Simulation summary

Task: estimate the r2SCAN + a Boltzmann size-effect model result for CrB-type BV (monocrystalline with (101) top facet, current flow along [10-1], zero surface specularity) (remark: not checked against measurements; its bulk resistivity comes from a calculation that missed its lab check).
Answer: electrical resistivity as a 5 nm thin film at 295 K 23.7 uOhm cm, electrical resistivity as a 10 nm thin film at 295 K 17.6 uOhm cm and electrical resistivity as a 20 nm thin film at 295 K 14.3 uOhm cm

Q: What does r2SCAN + a Boltzmann size-effect model give for CrB-type CaSi (monocrystalline with (110) top facet, current flow along [001], zero surface specularity) (remark: not checked against measurements; its bulk resistivity comes from a calculation that missed its lab check)?
A: The electrical resistivity as a 5 nm thin film at 295 K is 40.1 uOhm cm, the electrical resistivity as a 10 nm thin film at 295 K is 32.0 uOhm cm and the electrical resistivity as a 20 nm thin film at 295 K is 27.6 uOhm cm.

Task: estimate the r2SCAN + a Boltzmann size-effect model result for C49 TiSi2 [Cmcm] ((011) top surface, current in that plane and perpendicular to [100], single crystal with fully diffuse surfaces) (remark: not checked against measurements; its bulk resistivity comes from a calculation that missed its lab check).
Answer: electrical resistivity as a 5 nm thin film at 295 K 83.2 uOhm cm, electrical resistivity as a 10 nm thin film at 295 K 60.8 uOhm cm and electrical resistivity as a 20 nm thin film at 295 K 48.1 uOhm cm

Task: estimate the r2SCAN + a Boltzmann size-effect model result for YCo2Si2 [I4/mmm] ((110) top surface, current along [1-10], single crystal with fully diffuse surfaces) (remark: not checked against measurements; its bulk resistivity comes from a calculation that missed its lab check).
Answer: electrical resistivity as a 5 nm thin film at 295 K 29.5 uOhm cm, electrical resistivity as a 10 nm thin film at 295 K 23.2 uOhm cm and electrical resistivity as a 20 nm thin film at 295 K 19.7 uOhm cm

Task: estimate the r2SCAN + a Boltzmann size-effect model result for LaOs2Si2 [I4/mmm] ((111) top surface, current in that plane and perpendicular to [1-10], single crystal with fully diffuse surfaces) (remark: not checked against measurements; its bulk resistivity comes from a calculation that missed its lab check).
Answer: electrical resistivity as a 5 nm thin film at 295 K 19.9 uOhm cm, electrical resistivity as a 10 nm thin film at 295 K 16.4 uOhm cm and electrical resistivity as a 20 nm thin film at 295 K 14.5 uOhm cm

Q: What does r2SCAN + a Boltzmann size-effect model give for cubic Ag-Sc-Al compound Ag2ScAl [Fm-3m] (monocrystalline with (111) top facet, current flow along [10-1], zero surface specularity) (remark: not checked against measurements; its bulk resistivity comes from a calculation that missed its lab check)?
A: The electrical resistivity as a 5 nm thin film at 295 K is 36.0 uOhm cm, the electrical resistivity as a 10 nm thin film at 295 K is 26.4 uOhm cm and the electrical resistivity as a 20 nm thin film at 295 K is 21.5 uOhm cm.

Q: What does RPBE + a Boltzmann size-effect model give for C15 Al2La (orientation-averaged, single crystal, diffuse surface scattering (p = 0)) (remark: not checked against measurements; its bulk resistivity comes from a calculation that missed its lab check)?
A: The electrical resistivity as a 5 nm thin film at 295 K is 73.1 uOhm cm, the electrical resistivity as a 10 nm thin film at 295 K is 64.5 uOhm cm, the electrical resistivity as a 20 nm thin film at 295 K is 60.3 uOhm cm and the electrical resistivity as a 50 nm thin film at 295 K is 58.0 uOhm cm.

Task: estimate the r2SCAN + a Boltzmann size-effect model result for tetragonal CaNiN (calcium nickel nitride) [P4_2/mmc] (monocrystalline with (001) top facet, current flow along [100], zero surface specularity) (remark: not checked against measurements; its bulk resistivity comes from a calculation that missed its lab check).
Answer: electrical resistivity as a 5 nm thin film at 295 K 3.61 uOhm cm, electrical resistivity as a 10 nm thin film at 295 K 3.18 uOhm cm and electrical resistivity as a 20 nm thin film at 295 K 2.94 uOhm cm

Q: What does r2SCAN + a Boltzmann size-effect model give for orthorhombic La-Pt compound LaPt [Cmcm] (monocrystalline with (001) top facet, current flow along [100], zero surface specularity) (remark: not checked against measurements; its bulk resistivity comes from a calculation that missed its lab check)?
A: The electrical resistivity as a 5 nm thin film at 295 K is 29.9 uOhm cm, the electrical resistivity as a 10 nm thin film at 295 K is 24.4 uOhm cm and the electrical resistivity as a 20 nm thin film at 295 K is 21.7 uOhm cm.

Q: What does r2SCAN + a Boltzmann size-effect model give for hexagonal LuRh3B2 (lutetium rhodium boride) [P6/mmm] (monocrystalline with (0001) top facet, current flow along [11-20], zero surface specularity) (remark: not checked against measurements; its bulk resistivity comes from a calculation that missed its lab check)?
A: The electrical resistivity as a 5 nm thin film at 295 K is 144 uOhm cm, the electrical resistivity as a 10 nm thin film at 295 K is 116 uOhm cm and the electrical resistivity as a 20 nm thin film at 295 K is 102 uOhm cm.

Task: estimate the r2SCAN + a Boltzmann size-effect model result for beta-brass (CuZn) [Pm-3m] (monocrystalline with (111) top facet, current flow along [10-1], zero surface specularity) (remark: not checked against measurements; its bulk resistivity comes from a calculation that missed its lab check).
Answer: electrical resistivity as a 5 nm thin film at 295 K 12.0 uOhm cm, electrical resistivity as a 10 nm thin film at 295 K 7.98 uOhm cm and electrical resistivity as a 20 nm thin film at 295 K 5.84 uOhm cm

Task: estimate the r2SCAN + a Boltzmann size-effect model result for B2 AuZn (monocrystalline with (110) top facet, current flow in the plane of that facet and normal to [001], zero surface specularity) (remark: not checked against measurements; its bulk resistivity comes from a calculation that missed its lab check; the phonons aren't converged; the lattice has imaginary phonons at 295 K in one or more functionals).
Answer: electrical resistivity as a 5 nm thin film at 295 K 16.6 uOhm cm, electrical resistivity as a 10 nm thin film at 295 K 13.5 uOhm cm and electrical resistivity as a 20 nm thin film at 295 K 11.9 uOhm cm

Task: estimate the r2SCAN + a Boltzmann size-effect model result for D022 Al3V (D0_22 structure, (100) single crystal, in-plane transport perpendicular to [010], fully diffuse surface scattering (p = 0)) (remark: not checked against measurements; its bulk resistivity comes from a calculation that missed its lab check).
Answer: electrical resistivity as a 5 nm thin film at 295 K 86.7 uOhm cm, electrical resistivity as a 10 nm thin film at 295 K 63.0 uOhm cm and electrical resistivity as a 20 nm thin film at 295 K 48.2 uOhm cm

Task: estimate the r2SCAN + a Boltzmann size-effect model result for orthorhombic Zr-Au compound ZrAu3 [Pmmn] (top-surface normal (001), J ∥ [100], single crystal, p = 0, b > a setting) (remark: not checked against measurements; its bulk resistivity comes from a calculation that missed its lab check).
Answer: electrical resistivity as a 5 nm thin film at 295 K 41.9 uOhm cm, electrical resistivity as a 10 nm thin film at 295 K 37.1 uOhm cm and electrical resistivity as a 20 nm thin film at 295 K 34.7 uOhm cm

Task: estimate the r2SCAN + a Boltzmann size-effect model result for L12-ordered Au3Cu (monocrystalline with (001) top facet, current flow along [100], zero surface specularity) (remark: not checked against measurements; its bulk resistivity comes from a calculation that missed its lab check).
Answer: electrical resistivity as a 5 nm thin film at 295 K 13.1 uOhm cm, electrical resistivity as a 10 nm thin film at 295 K 9.60 uOhm cm and electrical resistivity as a 20 nm thin film at 295 K 7.40 uOhm cm

Task: estimate the r2SCAN + a Boltzmann size-effect model result for Hf2PbC [P63/mmc] ((11-20) top surface, current in that plane and perpendicular to [1-100], single crystal with fully diffuse surfaces) (remark: not checked against measurements; its bulk resistivity comes from a calculation that missed its lab check).
Answer: electrical resistivity as a 5 nm thin film at 295 K 93.0 uOhm cm, electrical resistivity as a 10 nm thin film at 295 K 72.8 uOhm cm and electrical resistivity as a 20 nm thin film at 295 K 62.2 uOhm cm

Task: estimate the r2SCAN + a Boltzmann size-effect model result for tetragonal Cu2As (copper arsenide) [P4/nmm] (monocrystalline with (111) top facet, current flow in the plane of that facet and normal to [1-10], zero surface specularity) (remark: not checked against measurements; its bulk resistivity comes from a calculation that missed its lab check).
Answer: electrical resistivity as a 5 nm thin film at 295 K 28.6 uOhm cm, electrical resistivity as a 10 nm thin film at 295 K 22.7 uOhm cm and electrical resistivity as a 20 nm thin film at 295 K 19.5 uOhm cm

Task: estimate the r2SCAN + a Boltzmann size-effect model result for 4H-Ag (monocrystalline with (10-11) top facet, current flow in the plane of that facet and normal to [-12-10], zero surface specularity).
Answer: electrical resistivity as a 5 nm thin film at 295 K 9.22 uOhm cm, electrical resistivity as a 10 nm thin film at 295 K 5.84 uOhm cm and electrical resistivity as a 20 nm thin film at 295 K 3.96 uOhm cm

Q: What does r2SCAN + a Boltzmann size-effect model give for Ni2Ga3 [P-3m1] ((10-11) top surface, current in that plane and perpendicular to [-12-10], single crystal with fully diffuse surfaces) (remark: not checked against measurements; its bulk resistivity comes from a calculation that missed its lab check)?
A: The electrical resistivity as a 5 nm thin film at 295 K is 28.2 uOhm cm, the electrical resistivity as a 10 nm thin film at 295 K is 18.7 uOhm cm and the electrical resistivity as a 20 nm thin film at 295 K is 13.4 uOhm cm.

Task: estimate the r2SCAN + a Boltzmann size-effect model result for D023 Al3Zr [I4/mmm] ((100) top surface, current along [010], single crystal with fully diffuse surfaces, D023 structure) (remark: not checked against measurements; its bulk resistivity comes from a calculation that missed its lab check).
Answer: electrical resistivity as a 5 nm thin film at 295 K 22.0 uOhm cm, electrical resistivity as a 10 nm thin film at 295 K 15.9 uOhm cm and electrical resistivity as a 20 nm thin film at 295 K 12.3 uOhm cm

Q: What does r2SCAN + a Boltzmann size-effect model give for AlB2-type NbB2 [P6/mmm] ((10-11) top surface, current in that plane and perpendicular to [-12-10], single crystal with fully diffuse surfaces) (remark: not checked against measurements; its bulk resistivity comes from a calculation that missed its lab check)?
A: The electrical resistivity as a 5 nm thin film at 295 K is 15.1 uOhm cm, the electrical resistivity as a 10 nm thin film at 295 K is 12.4 uOhm cm and the electrical resistivity as a 20 nm thin film at 295 K is 11.0 uOhm cm.

Q: What does r2SCAN+SOC + a Boltzmann size-effect model give for tetragonal Pd-Be compound Pd2Be [I4/mmm] (orientation-averaged, single crystal, diffuse surface scattering (p = 0)) (remark: not checked against measurements; its bulk resistivity comes from a calculation that missed its lab check)?
A: The electrical resistivity as a 5 nm thin film at 295 K is 11.7 uOhm cm, the electrical resistivity as a 10 nm thin film at 295 K is 7.99 uOhm cm, the electrical resistivity as a 20 nm thin film at 295 K is 5.89 uOhm cm and the electrical resistivity as a 50 nm thin film at 295 K is 4.48 uOhm cm.

Q: What does r2SCAN + a Boltzmann size-effect model give for cubic Ir2P (iridium phosphide) [Fm-3m] (monocrystalline with (110) top facet, current flow along [1-10], zero surface specularity) (remark: not checked against measurements; its bulk resistivity comes from a calculation that missed its lab check; the lattice has imaginary phonons at 295 K in one or more functionals)?
A: The electrical resistivity as a 5 nm thin film at 295 K is 13.9 uOhm cm, the electrical resistivity as a 10 nm thin film at 295 K is 9.20 uOhm cm and the electrical resistivity as a 20 nm thin film at 295 K is 6.56 uOhm cm.

Q: What does RPBE + a Boltzmann size-effect model give for MgAu2Ga [P63/mmc] (averaged over orientations, single crystal with fully diffuse surfaces) (remark: not checked against measurements; its bulk resistivity comes from a calculation that missed its lab check)?
A: The electrical resistivity as a 5 nm thin film at 295 K is 33.9 uOhm cm, the electrical resistivity as a 10 nm thin film at 295 K is 25.0 uOhm cm, the electrical resistivity as a 20 nm thin film at 295 K is 20.2 uOhm cm and the electrical resistivity as a 50 nm thin film at 295 K is 17.2 uOhm cm.

Q: What does PBEsol + a Boltzmann size-effect model give for ThCr2Si2-type Co2ScSi2 (orientation-averaged, single crystal, diffuse surface scattering (p = 0)) (remark: not checked against measurements; its bulk resistivity comes from a calculation that missed its lab check)?
A: The electrical resistivity as a 5 nm thin film at 295 K is 33.5 uOhm cm, the electrical resistivity as a 10 nm thin film at 295 K is 26.1 uOhm cm, the electrical resistivity as a 20 nm thin film at 295 K is 22.1 uOhm cm and the electrical resistivity as a 50 nm thin film at 295 K is 19.8 uOhm cm.

Task: estimate the r2SCAN + a Boltzmann size-effect model result for tetragonal Mg-Rh compound Mg2Rh [I4/mmm] (monocrystalline with (001) top facet, current flow along [100], zero surface specularity) (remark: not checked against measurements; its bulk resistivity comes from a calculation that missed its lab check).
Answer: electrical resistivity as a 5 nm thin film at 295 K 18.8 uOhm cm, electrical resistivity as a 10 nm thin film at 295 K 13.7 uOhm cm and electrical resistivity as a 20 nm thin film at 295 K 10.5 uOhm cm

Q: What does r2SCAN + a Boltzmann size-effect model give for cubic Li-Ru-Ga compound LiRuGa2 [Fm-3m] (monocrystalline with (001) top facet, current flow in the plane of that facet and normal to [110], zero surface specularity) (remark: not checked against measurements; its bulk resistivity comes from a calculation that missed its lab check)?
A: The electrical resistivity as a 5 nm thin film at 295 K is 32.9 uOhm cm, the electrical resistivity as a 10 nm thin film at 295 K is 27.9 uOhm cm and the electrical resistivity as a 20 nm thin film at 295 K is 25.4 uOhm cm.

Task: estimate the RPBE + a Boltzmann size-effect model result for orthorhombic Mg-Cu compound Mg2Cu [Fddd] (averaged over crystal orientations, single-crystalline, specularity p = 0, a shortest and c longest axis) (remark: not checked against measurements; its bulk resistivity comes from a calculation that missed its lab check).
Answer: electrical resistivity as a 5 nm thin film at 295 K 18.4 uOhm cm, electrical resistivity as a 10 nm thin film at 295 K 12.8 uOhm cm, electrical resistivity as a 20 nm thin film at 295 K 9.65 uOhm cm and electrical resistivity as a 50 nm thin film at 295 K 7.60 uOhm cm

Task: estimate the RPBE + a Boltzmann size-effect model result for NiAs-type IrSn [P6_3/mmc] (orientation-averaged, single crystal, diffuse surface scattering (p = 0)) (remark: not checked against measurements; its bulk resistivity comes from a calculation that missed its lab check).
Answer: electrical resistivity as a 5 nm thin film at 295 K 22.9 uOhm cm, electrical resistivity as a 10 nm thin film at 295 K 17.3 uOhm cm, electrical resistivity as a 20 nm thin film at 295 K 14.3 uOhm cm and electrical resistivity as a 50 nm thin film at 295 K 12.5 uOhm cm

Q: What does r2SCAN + a Boltzmann size-effect model give for tetragonal Zr2Si (zirconium silicide) [I4/mcm] (monocrystalline with (110) top facet, current flow along [001], zero surface specularity) (remark: not checked against measurements; its bulk resistivity comes from a calculation that missed its lab check)?
A: The electrical resistivity as a 5 nm thin film at 295 K is 17.5 uOhm cm, the electrical resistivity as a 10 nm thin film at 295 K is 14.7 uOhm cm and the electrical resistivity as a 20 nm thin film at 295 K is 13.2 uOhm cm.

Task: estimate the RPBE + a Boltzmann size-effect model result for D022 Al3Ti [I4/mmm] (TiAl3 prototype, tI8, grain-boundary-free, fully diffuse surfaces, orientationally averaged) (remark: not checked against measurements; its bulk resistivity comes from a calculation that missed its lab check).
Answer: electrical resistivity as a 5 nm thin film at 295 K 24.2 uOhm cm, electrical resistivity as a 10 nm thin film at 295 K 17.7 uOhm cm, electrical resistivity as a 20 nm thin film at 295 K 14.2 uOhm cm and electrical resistivity as a 50 nm thin film at 295 K 12.1 uOhm cm

Q: What does r2SCAN + a Boltzmann size-effect model give for fluorite-type Ga2Pt (monocrystalline with (001) top facet, current flow in the plane of that facet and normal to [110], zero surface specularity) (remark: not checked against measurements; its bulk resistivity comes from a calculation that missed its lab check)?
A: The electrical resistivity as a 5 nm thin film at 295 K is 20.3 uOhm cm, the electrical resistivity as a 10 nm thin film at 295 K is 15.6 uOhm cm and the electrical resistivity as a 20 nm thin film at 295 K is 13.0 uOhm cm.